Q: What does PBEsol + non-self-consistent spin-orbit coupling on rescaled r2SCAN geometries give for a free-standing 1.06 nm thick (110) film of OsAl [No. 221] (5-layer slab at 300 K, current in the [1-10] direction) (remark: not checked against measurements)?
A: The ballistic conductance normalised to width is 11.0 G₀/nm, the G_ballistic/A is 0.806 ×10¹⁵ S/m², the ballistic conductance per area normalized to the bulk value is 0.645 and the σ/σ_bulk (same constant τ) is 0.476.

Task: estimate the r2SCAN+rVV10//rev-vdW-DF2 result for N2O* → NO* + N* on Ir(111) already carrying 7.8 × 10¹⁴ Cl adatoms/cm² (simulation cell of 1.03 nm² in the surface plane) (remark: the same calculation in rev-vdW-DF2 missed its lab check on clean surfaces' barriers; the search may have missed a lower arrangement of the layer; an earlier saddle may be higher).
Answer: forward barrier Ea,fwd, referenced to the adsorbed reactant 1.08 eV and energy of the activated complex relative to the reactant in the gas phase 0.85 eV

Q: What does PBEsol on r2SCAN geometries give for interstitial Os in Ta2AlC [P63/mmc] (remark: not checked against measurements)?
A: The dissolution energy of Os, referenced to bulk Os is 1.83 eV.

Task: estimate the ωB97X-D3(BJ) result for the TS for the homogeneous vapor-phase exchange of ligands that converts SiH2ClCH3 and SiH4 into SiH3Cl and SiH3CH3 (reaction path with spin multiplicity 1).
Answer: forming Si–C bond length 2.06 Å and Mayer bond order of the forming Si-C bond 0.63

Q: What does HSE06 give for N on O's site near the interface of Al2O3 on Al0.25Ga0.75N(0001) (1.0 Å into the amorphous Al2O3 from interface 1, the Ga face, (0001), of Al0.25Ga0.75N against Al2O3, at a site bonded to 2 Al + 1 Ga, Fermi level at the VBM of Al0.25Ga0.75N, against N2 molecules and O2 molecules) (remark: one site in one model; not checked against measurements)?
A: The E^f (q = 0) is 4.72 eV and the E^f (q = -1) is 7.14 eV.

Task: estimate the rev-vdW-DF2 result for CH2NH2 on θ-CuAl2(101), Al/Cu termination (remark: this method missed its lab check).
Answer: formation energy relative to CH4(g), NH3(g) and H2(g) 0.55 eV

Q: What does r2SCAN-D4//ωB97X-D3(BJ) give for the gas-phase formation of MoClF3 and HCl from MoCl2F2 and HF by protonolysis (remark: the same calculation in ωB97M-V missed its lab check on transition metals' reaction enthalpies)?
A: The molar reaction enthalpy ΔrH at T = 298 K is 11.3 kJ mol⁻¹.

Q: What does r2SCAN give for an antimony substitutional on titanium in TiAlN2 [No. 141] (atomically ordered alloy) (remark: not checked against measurements)?
A: The dissolution energy of Sb with elemental bulk Sb and Ti as reference states is 8.45 eV.

Task: estimate the r2SCAN-D4//ωB97X-D3(BJ) result for the gas-phase dissociation AsMe2(tBu) → AsMe(tBu) + CH3 (remark: not checked against measurements).
Answer: BDE at 0 K 2.52 eV

Task: estimate the r2SCAN+rVV10 result for a shorted capacitor of tetragonal (P4mm) BaTiO3 (001) between Ru(0001) electrodes (11 cation planes thick, ending in TiO2, hcp Ru strained to fit the film, abrupt single-domain model, at the interface that the polarization points toward) (remark: not checked against measurements).
Answer: 2D density of Ba(film)···Ru(electrode) close contacts 3.2 per nm², smallest interatomic separation between film-side Ba and electrode-side Ru 4.21 Å and mean contact distance d(Ba_film–Ru_electrode) 4.23 Å

Q: What does r2SCAN+rVV10 give for the band of the rock of CH3 bonded to C (2 modes per cell) at the reacting site after the step O-H* + SiMe3(NEt2) → O-SiMe2(NEt2)* + CH4 on amorphous SiO2 surface model (OH coverage = 4.1 nm⁻²) (lateral cell size 1.5 nm²) (remark: one small patch, and a learned potential made the glass; the product may have lower forms)?
A: The contribution of the assigned motion to the band is 53 %.

Q: What does HSE06 give for a Ga atom (bonded to 3 N at 1.87 to 1.89 Å; 3.1 Å from the defect's centre; 1.1 Å into the GaN from the interface at the Ga face (0001) of GaN) at an O vacancy with added F (charge +1; 1.0 Å into the amorphous SiO2 from the interface at the Ga face (0001) of GaN) in a stack of SiO2 on polar-face GaN (remark: one small model of the interface)?
A: The gallium partial atomic charge (IAO scheme, ground state) is 0.96 e.

Task: estimate the r2SCAN result for (Ga, Y)-codoped w-AlN with Ga on 4.17% and Y on 4.17% of cation sites (no applied stress, one quasirandom Al44Ga2Y2N48 supercell, single-domain homogeneous reversal by way of the h-BN-type structure) (remark: the same calculation in r2SCAN+rVV10 missed its lab check; real films switch at far lower fields).
Answer: intrinsic switching field from the maximum slope of the energy path, forward 32.4 MV/cm and intrinsic coercive field from the maximum slope of the switching path, backward 32.5 MV/cm

Task: estimate the HISS result for oxygen vacancy (V_O) close to the interface between amorphous SiO2 and amorphous InGaZnO4 (at a depth of 5.6 Å in amorphous SiO2 from interface 1) (remark: one site in one model; one charge is only metastable; includes a wider rearrangement of the stack; an unsure charge correction; the same calculation in HSE06 missed its lab check).
Answer: thermodynamic charge-state transition energy (+2/+1) measured from the valence band top of amorphous InGaZnO4 5.41 eV and thermodynamic charge-state transition energy (+2/0) measured from the valence band top of amorphous InGaZnO4 4.92 eV

Q: What does r2SCAN give for an O atom (neighbours Ga at 1.86 Å (which has 4 O), Ga at 1.96 Å (5 O), Ga at 1.98 Å (4 O); 5.26 Å from the defect) at an O vacancy (charge +1; the missing O was bonded to 3 Ga; nearest metals Ga at 2.1 Å, Ga at 2.5 Å, Ga at 2.6 Å, Zn at 2.7 Å and Ga at 3.5 Å) in amorphous multicomponent oxide with In, Ga and Zn cations in a mole ratio of 1:3:2 (remark: a learned potential made the glass; this form is never the stable one in HSE06)?
A: The integrated s spin density within the atom's PAW sphere is 0.010 electrons and the p-electron spin moment of the atom within its PAW sphere is 0.096 electrons.

Q: What does r2SCAN give for a near-interface Ga dangling bond (three N neighbours) with an extra Cl, SiO2 on polar-face Al0.25Ga0.75N (in Al0.25Ga0.75N, 0.5 Å from the metal-polar Al0.25Ga0.75N(0001)/SiO2 interface (no. 1)) (remark: one site in one model; shallow levels aren't counted; a lower structure may be missing; the passivant also bonds to other atoms)?
A: The stable charge state across the Al0.25Ga0.75N band gap is 0.00 e.

Q: What does PBEsol on HSE06 geometries give for a complex of a beryllium substitutional on gallium and a phosphorus substitutional on nitrogen in alpha-gallium nitride (charge 0, spin 1/2, about Cs symmetry, nucleus: Ga with 4 N at 1.97 to 1.98 Å, 3.14 Å from the atom with the most spin) (remark: the isotropic part lacks core polarization)?
A: The gallium-69 contact hyperfine constant is -12.0 MHz and the ⁶⁹Ga anisotropic hyperfine parameter b (A∥ = a + 2b) is 1.44 MHz.

Q: What does RPBE on r2SCAN geometries give for a recoiling Si atom in Si2N2O (disilicon dinitride oxide) (sinoite structure, c < b < a, PKA bonded to 3 N and 1 O, 200-atom cell, 0 K, recoil along [0.15 0.22 -1], 48° from the nearest bond direction, impact parameter 0.8 Å to the N atom 3.1 Å ahead, single trajectory at E_PKA = 61.6 eV) (remark: not checked against measurements)?
A: The maximum potential energy along the trajectory relative to the perfect crystal is 45.18 eV.

Task: estimate the HSE06 result for interstitial O near the SiO2/Si0.5Ge0.5(001) interface, with Si0.5Ge0.5 strained to match Si (1.7 Å from interface 1 inside Si0.5Ge0.5, charge-dependent bonding: 2 Si at 0, 3 Si at -2) (remark: one site in one model; one charge is only metastable; its depth differs with its charge; this method missed its lab check; includes rebonding).
Answer: vertical trap level above EV of Si0.5Ge0.5, charge state -1 → 0 -0.15 eV, reorganisation energy released in charge state 0 after vertical charge transition from -1 4.49 eV and mass-weighted structural difference between the equilibrium geometries in charge states 0 and -1 16.1 amu^½ Å

Task: estimate the PBEsol result for Al3Sc [Pm-3m] (L12 structure, in uniaxial strain normal to (100), lateral lattice held) (remark: past the first instability in r2SCAN).
Answer: true tensile stress at 15% strain 15.6 GPa, true tensile stress at 18% strain 16.4 GPa, true tensile stress at 21% strain 17.1 GPa, true tensile stress at 24% strain 17.8 GPa, true tensile stress at 27% strain 18.3 GPa and true tensile stress at 30% strain 18.4 GPa

Q: What does HSE06 ΔSCF on r2SCAN+rVV10 geometries give for a surface Hf atom (bonded to 5 O and F, and to F of the adsorbate; 3.3 Å below the adsorbate-free surface's top heavy atom) beside intact adsorbed MoF6 on non-crystalline HfO2 carrying 6.7 fluorine atoms per nm² of surface (adsorption density 0.84 nm⁻²) (remark: its lab check passed, but had no case like this; one small patch, and a learned potential made the glass; the surface is metastable, as it has a lower form; a bond of the surface opens; less sure for a transition metal in a compound)?
A: The EB(Hf 4f7/2) − EB(substrate Hf 4f7/2) is 0.53 eV.

Task: estimate the harmonic transition-state theory on r2SCAN+rVV10//rev-vdW-DF2 result for the reaction SiIOCH(CH3)2* → SiOCH(CH3)2* + I* on Si/Ti-terminated C54-TiSi2(131) (axes a < b < c) (remark: the same calculation in rev-vdW-DF2 missed its lab check on barriers).
Answer: log10 of the rate constant of the forward reaction in s⁻¹ at 200 °C 11.5, log10 of the rate constant of the forward reaction in s⁻¹ at 300 °C 11.7, log10 of the rate constant of the forward reaction in s⁻¹ at 400 °C 11.8 and log10(k_rev/s⁻¹) at 300 °C, per site at unit coverages 9.1

Task: estimate the r2SCAN on HSE06 geometries result for a complex of a carbon substitutional on oxygen and an yttrium substitutional on aluminum in α-alumina [No. 167] (charge 0, spin 1, about C1 symmetry, nucleus: O with 4 Al at 1.85 to 1.97 Å, 2.65 Å from the atom with the most spin).
Answer: nuclear quadrupole coupling constant of ¹⁷O 2.06 MHz and integrated spin magnetization in the atom's Voronoi volume 0.048 electrons

Q: What does PBEsol give for a supported Sn_5 cluster on a single layer of WS2 (most stable cluster geometry obtained, surface reaction not included) (remark: the same calculation in r2SCAN+rVV10 missed its lab check)?
A: The binding energy per atom relative to isolated adatoms (positive = bound) is 1.78 eV, the E_detach (one atom to an isolated adatom) is 2.46 eV and the E_3 + E_2 − EN (adsorbed clusters, N the total number of atoms) is 2.92 eV.